DFT results

We ran PET-OMat-S (machine-learned potential) on Al₂B₂P₃As in No. 156 and found that its lowest optical phonon at the zone centre (negative if imaginary) is 74.69 cm⁻¹.
We ran HSE06 on SnGe3O4 in P1 (+2.25% biaxial strain in the (001) plane) and found that its calculated band gap is 2.26 eV.
We ran r2SCAN on Zr₄Ti₄SiGe₃ in No. 107 and found that its lattice constant a is 5.408 Å, its lattice constant c is 14.78 Å, its density is 6.166 g/cm³ and its mean distance to the nearest neighbour is 2.728 Å.
When CdSnTe₂ in No. 166 is calculated with r2SCAN, the density of states within about 0.2 eV of the Fermi level is 0.138 states/eV per atom.
We ran PBEsol on nadorite (PbSbO₂Cl) and found that its mean electronic relative permittivity is 5.935 and its long-wavelength refractive index (mean over directions) is 2.436. Measurements on it find a refractive index of 2.35 (nadorite, at 589 nm).
We ran MACE-MPA-0+D3(BJ) (machine-learned potential) on Cu₂CdSiTeS₃ in No. 8 and found that its volume is 20.8 Å³ per atom.
We ran PBEsol on In₄P₃Sb in No. 25 (on the lattice of In4As3Sb) (remark: without LO-TO splitting) and found that its highest zone-center phonon frequency is 286 cm⁻¹.
When TiVB₄ in No. 71 is calculated with HISS, the volume is 7.9 Å³ per atom.
When MgNi₂Sb in No. 225 is calculated with HSE06 (remark: without LO-TO splitting), the highest zone-center phonon frequency is 279 cm⁻¹.
When BaCu₂SiS₄ in No. 121 (on the lattice of SrCu2SiS4) is calculated with r2SCAN (remark: without LO-TO splitting), the highest zone-center phonon frequency is 539 cm⁻¹.
We ran PET-MAD-S 1.6 (machine-learned potential) on Cd₂Si₂BiAs₃ in No. 5 and found that its volume is 26.1 Å³ per atom.
We ran r²SCAN+D3(BJ) on La₂SeF₂Cl₂ in No. 166 (-2.4% uniaxial strain along [1-100]) and found that its lowest optical phonon at the zone centre (negative if imaginary) is 54.67 cm⁻¹.